Computed values

VTa2NbS8 (space group Pmmm), -1% biaxial strain in the (001) plane by DFT-PBEsol -> computed band gap 0.00 eV
fluorite-type SiO<sub>2</sub> by GW (G0W0 from PBE) -> computed band gap 3.52 eV; vs measured: SiO2 (amorphous, fused silica): band gap = 8.9 eV
yttrium aluminum nitride Y<sub>3</sub>AlN<sub>4</sub> (space group P-43m) by GW (G0W0 from PBE) -> computed band gap 1.52 eV
Na<sub>6</sub>AsPO<sub>8</sub> (space group P23), pressure: 5 GPa by RPBE -> computed band gap 4.14 eV
ordered Ta<sub>0.5</sub>Nb<sub>0.5</sub>P (space group P3m1) by vdW-DF-C09 -> computed band gap 0.00 eV
CuBiCl4 (space group C2/m) by B3LYP -> computed band gap 1.99 eV
Ta-Pd compound TaPd (space group P4/nmm) by DFT-PBE -> computed band gap 0.00 eV
HfZrO4 (space group Pc), at 16 GPa by GW (G0W0 from PBE) -> computed band gap 5.96 eV